formula, symmetry, case, method, remark, net moment [μB/atom]
InPtMnTi, #216, -, rSCAN, doubtful, 0.70
CdMn₃O₄, #47, -, DFT (PBEsol), not the ground state, 1.84
GaCo₆MgC₂, #225, uniaxially strained by +1.5% along [111], DFT (r2SCAN), -, 0.52
Ni₃PtPd₂, #166, with the lattice vectors of Co₂PtNi₃, MS-PBEl, -, 0.54
Hf2Co3NiSi4, P-4m2, -, PBEsol+SOC, -, 0.05
defect chalcopyrite Ga₂MnSe₄, -, "+1% strain along the [001] axis, no transverse cell relaxation", WC, -, 0.71
Fe2AgAl3, P4/mmm, -, hybrid DFT (HSE06), -, 0.18
Sr2LuRuO6, P4/mmm, -, MVS, not the ground state, 0.29